First-principles data

AcCuF6 (space group R-3m), (11-20) surface, 10.7 Å film by HSE12 → ionization potential 11.01 eV
NiWO4 (space group P2/c), Fe substituting for W, 1 in 4 by PBEsol (remark: not the ground state) → substitution energy 4.85 eV
antifluorite Li2S (space group Fm-3m), neutral H interstitial, 48-atom cell by PBEsol → net spin moment of the cell 1 μB, largest spin moment on one atom 0.259 μB
Sc$_{6}$PAs$_{5}$ (space group C2/m, monoclinic) by PBEsol → lowest optical phonon at the zone centre (negative if imaginary) 119.0 cm⁻¹
Sr$_{4}$MgZn$_{3}$ (space group Pmm2, orthorhombic) by r2SCAN → density of states within about 0.4 eV of the Fermi level 0.853 states/eV per atom
SrYAgSe$_{3}$ (space group P2$_{1}$/m, monoclinic), neutral vacancy on the Sr sublattice (V$_{Sr}$), 24-atom host supercell, chemical potentials taken from the elemental phases by r²SCAN+rVV10 → formation energy 6.43 eV
LuCuO$_{3}$(100) (space group Pnma, orthorhombic), 9.1 Å thick layer by HSE06 → calculated band gap 1.76 eV
TiSn3S2Se6 (space group Cm), sheet, 2 layers by r²SCAN+D3(BJ) → cleavage energy 0.32 J/m2